[r²SCAN] SnRuIrO6 (space group P42nm), 193Ir Mössbauer spectrum: Ir Mössbauer shift δ (w.r.t. Ir metal) = -0.91 mm/s
[r²SCAN] Rh4IrCu (space group C2/m), 193Ir Mössbauer spectrum: Ir Mössbauer shift δ (w.r.t. Ir metal) = 0.61 mm/s
[r²SCAN] TaV5Ir2 (space group P-4m2), iridium-193 Mössbauer spectra: Ir Mössbauer shift δ (w.r.t. Ir metal) = 2.20 mm/s
[r²SCAN] WRh2Ir (space group Amm2), iridium-193 Mössbauer spectra: Ir Mössbauer shift δ (w.r.t. Ir metal) = 0.78 mm/s
[r²SCAN+rVV10] BaCaIrGa (space group R3m), iridium-193 Mössbauer spectra: Ir Mössbauer shift δ (w.r.t. Ir metal) = 1.26 mm/s
[r²SCAN+rVV10] Mn2IrTe6 (space group P-31m), iridium-193 Mössbauer spectra: Ir Mössbauer shift δ (w.r.t. Ir metal) = -0.95 mm/s
[r²SCAN] Rh2IrPt (space group Pmmm), 193Ir Mössbauer spectrum: Ir Mössbauer shift δ (w.r.t. Ir metal) = 0.42 mm/s
[r²SCAN] Y2IrO6 (space group P42/mnm), 193Ir Mössbauer spectrum: Ir Mössbauer shift δ (w.r.t. Ir metal) = 0.81 mm/s
[r²SCAN+rVV10] TlIrBr6 (space group C2/m), 193Ir Mössbauer spectrum: Ir Mössbauer shift δ (w.r.t. Ir metal) = -1.64 mm/s
[r²SCAN] IrPdZn5 (space group P4/mmm), 193Ir Mössbauer spectrum: Ir Mössbauer shift δ (w.r.t. Ir metal) = 0.28 mm/s
[r²SCAN] IrSbTe (space group Pca21), 193Ir Mössbauer spectrum: Ir Mössbauer shift δ (w.r.t. Ir metal) = -0.65 mm/s
[r²SCAN] Tl2BaIrO6 (space group Pmn21), 193Ir Mössbauer spectrum: Ir Mössbauer shift δ (w.r.t. Ir metal) = 0.00 mm/s
[r²SCAN] K2GdIrO6 (space group Fm-3m), iridium-193 Mössbauer spectra: Ir Mössbauer shift δ (w.r.t. Ir metal) = 1.64 mm/s, quadrupole splitting ΔE_Q of Ir = 0.00 mm/s
[r²SCAN] Ca2IrPtAl4 (space group Amm2), iridium-193 Mössbauer spectra: Ir Mössbauer shift δ (w.r.t. Ir metal) = 1.22 mm/s
[r²SCAN] MgTiIrCu (space group F-43m), iridium-193 Mössbauer spectra: Ir Mössbauer shift δ (w.r.t. Ir metal) = 1.87 mm/s, quadrupole splitting ΔE_Q of Ir = 0.00 mm/s
[r²SCAN] GaIrSe3 (space group Pnma), iridium-193 Mössbauer spectra: Ir Mössbauer shift δ (w.r.t. Ir metal) = -0.95 mm/s
[r²SCAN] MnCr2IrO8 (space group Cmmm), iridium-193 Mössbauer spectra: Ir Mössbauer shift δ (w.r.t. Ir metal) = -0.29 mm/s
[r²SCAN] Y11Ir4In9 (space group Cmmm), iridium-193 Mössbauer spectra: Ir Mössbauer shift δ (w.r.t. Ir metal) = 1.57 mm/s
[r²SCAN] Ni6IrPd (space group P4/mmm), iridium-193 Mössbauer spectra: Ir Mössbauer shift δ (w.r.t. Ir metal) = 0.77 mm/s
[r²SCAN] MgIr2Al (space group Fm-3m), iridium-193 Mössbauer spectra: Ir Mössbauer shift δ (w.r.t. Ir metal) = -0.39 mm/s, quadrupole splitting ΔE_Q of Ir = 0.00 mm/s
[r²SCAN] Zr4IrPd3 (space group Pm), 193Ir Mössbauer spectrum: Ir Mössbauer shift δ (w.r.t. Ir metal) = 2.37 mm/s
[r²SCAN] PdInIrO6 (space group P-31c), 193Ir Mössbauer spectrum: Ir Mössbauer shift δ (w.r.t. Ir metal) = 0.01 mm/s
[r²SCAN] BaTiIr (space group P4/nmm), iridium-193 Mössbauer spectra: Ir Mössbauer shift δ (w.r.t. Ir metal) = 3.08 mm/s
[r²SCAN] K4Rh3IrSe8 (space group R-3m), iridium-193 Mössbauer spectra: Ir Mössbauer shift δ (w.r.t. Ir metal) = -1.05 mm/s